First-principles data

Formula & Space group & Method & Result \\
\hline
Cm2Ni2Cu & Immm & r2SCAN & magnitude of the Cm spin magnetic moment with spin-orbit coupling 6.59 Bohr magnetons \\
Cu4PtO5 & P2/m & r2SCAN & unsigned on-site spin magnetic moment (Cu, w/ SOC) 0.53 Bohr magnetons; unsigned on-site spin magnetic moment (O, w/ SOC) 0.08 Bohr magnetons \\
KNpSn2Cl8 & P-1 & r2SCAN+U & unsigned on-site spin magnetic moment (Np, w/ SOC) 3.58 Bohr magnetons; net spin moment μS from a spin-orbit calculation 3.88 μB per formula unit \\
Co2HfGa & Fm-3m & r2SCAN & unsigned on-site spin magnetic moment (Co, w/ SOC) 1.21 Bohr magnetons \\
Fe2Pt8Zn & C2/m & r2SCAN & unsigned on-site spin magnetic moment (Fe, w/ SOC) 3.42 Bohr magnetons; net spin moment μS from a spin-orbit calculation 8.55 μB per formula unit \\
Tl2CaCuCl6 & P4/mmm & r2SCAN+rVV10 & unsigned on-site spin magnetic moment (Cu, w/ SOC) 0.58 Bohr magnetons \\
K3Na3VI8 & R-3m & r2SCAN+U+rVV10 & unsigned on-site spin magnetic moment (V, w/ SOC) 2.74 Bohr magnetons; net spin moment μS from a spin-orbit calculation 3.00 μB per formula unit \\
MgPa2S5 & Pbam & r2SCAN & unsigned on-site spin magnetic moment (Pa, w/ SOC) 0.56 Bohr magnetons \\
CsOsF8 & P4/nmm & r2SCAN & unsigned on-site spin magnetic moment (Os, w/ SOC) 0.47 Bohr magnetons \\
SrIrVO6 & C2 & r2SCAN & unsigned on-site spin magnetic moment (Ir, w/ SOC) 0.67 Bohr magnetons \\
Ba2Cu2CmNbO8 & P4/mmm & r2SCAN+U & unsigned on-site spin magnetic moment (Cu, w/ SOC) 0.59 Bohr magnetons; magnitude of the Cm spin magnetic moment with spin-orbit coupling 6.33 Bohr magnetons \\
Na3Sc2PaSe6 & C2/m & r2SCAN & unsigned on-site spin magnetic moment (Sc, w/ SOC) 0.18 Bohr magnetons; unsigned on-site spin magnetic moment (Pa, w/ SOC) 1.00 Bohr magnetons \\